Computed values

an O vacancy holding one H in amorphous InGaZnO4 of low density (4.75 g/cm³), charge -1, with H bonded to Ga at 1.53 Å, and 2.75 Å from the nearest O; r²SCAN (remark: a learned potential made the glass; this method's wavenumbers just missed their lab check); highest H vibrational frequency in the harmonic approximation 2034 cm⁻¹; net atomic charge of H from Bader analysis -0.37 e